Computed values

Ca8Ga2Si [C2/m], (110) surface, 9.9 Å film; BEEF-vdW; average DOS within approximately ±0.2 eV of the Fermi level: 0.746 states/eV per atom
FeNi3 [P63/mmc], (0001) slab, 6.0 Å thick; PBEsol; average DOS within approximately ±0.2 eV of the Fermi level: 1.066 states/eV per atom; largest local magnetic moment (spin contribution): 2.908 μ_B
Bi2Sr3O [Cmcm], (110) slab, 3.8 Å thick; PBEsol; average DOS within approximately ±0.2 eV of the Fermi level: 1.150 states/eV per atom
SnNi5 [Cmmm]; HSE06; average DOS within approximately ±0.2 eV of the Fermi level: 0.271 states/eV per atom; DOS spin polarization near EF: -6.05 %; largest local magnetic moment (spin contribution): 0.877 μ_B